Simulation summary

| Formula | Space group | System | Method | Remark | ⁶⁷Zn Fermi contact parameter a [MHz] | Axial component (A∥ − A_iso)/2 of the ⁶⁷Zn hyperfine tensor [MHz] |
|---|---|---|---|---|---|---|
| InGaZnO4 | P2/m | N on O's site next to Si on Ga's site, Ga and Zn ordered in rows, charge +1, spin 1/2, on the O site with 2 Ga and 2 Zn at a mean 2.03 Å, about C1 symmetry, nucleus: Zn with 4 O at 1.94 to 1.98 Å, 2.59 Å from the atom with the most spin | PBEsol on HSE06 geometries | the isotropic part lacks core polarization | -11.0 | 2.46 |